Calculated properties

| crystal | system | theory | remark | ΔE_TS (vs. separated reactants) [eV] |
|---|---|---|---|---|
| methylated amorphous SiO2 as a model for SiOCH, with 2.8 Si–CH3 nm⁻² and 1.4 OH nm⁻² | reaction benzaldehyde → C7H6O(CH3)* (in which the surface's Si-C bond parts, with what it took from the surface in brackets), 1.45 nm² cell | optB88-vdW//r2SCAN+rVV10 | r2SCAN+rVV10 missed its lab check on barriers; one patch of a glass that a learned potential made; the slab may have a lower form | 2.02 |